## D019 Ir3W, Ta_Ir center, 1 in 18
r2SCAN meta-GGA results
D(E) averaged from about 0.4 eV below to about 0.4 eV above EF: 0.570 states/eV per atom

## AlAs3In2 (space group P21), As_i (q = 0) center, 48-atom cell
HSE06 hybrid DFT results
calculated largest spacing between adjacent energy levels near the Fermi level: 1.062 eV
calculated HOMO-LUMO gap: 0.000 eV